When the (110) surface of TiNbRu2 (space group P4/mmm) (4.3 Å film) is calculated with RPBE (remark: doubtful: it includes the strain energy of another functional's geometry), the surface energy is 2.05 J/m².
We ran PET-OMat-S (machine-learned potential) on the (010) face of Al2PtTa (space group Pmc2_1) (17.0-Å-thick slab) and found that its surface energy is 2.11 J/m².
When the (11-20) face of LuY2LaO6 (space group P3m1) (3.7-Å-thick slab) is calculated with SevenNet-l3i5 (machine-learned potential), the surface energy is 0.97 J/m².
We ran MACE-MPA-0 (machine-learned potential) on the (110) face of NiIrGeSi (space group Pmm2) (9.1-Å-thick slab) and found that its surface energy is 0.80 J/m².